Calculated properties

formula	symmetry	theory	remark	density [g/cm³]
In3Sn2	R-3m	r2SCAN	-	7.21
tetragonal In3Ga5	P4/mmm, no. 123	r2SCAN	elastically unstable	6.82